HISS gives C on Si's site near the interface of SiO2 on the polar faces of 4H-SiC (1.3 Å into the amorphous SiO2 from interface 2, the C face, (000-1), of 4H-SiC against SiO2, at a site bonded to 4 O) (remark: one site in one model; shallow levels aren't counted; includes a wider rearrangement of the stack; involves a charge that breaks a bond of the interface's own) a stable charge state q at EF = EV (4H-SiC) of 2 e and a stable charge q for a Fermi energy at the 4H-SiC conduction-band edge of -2 e.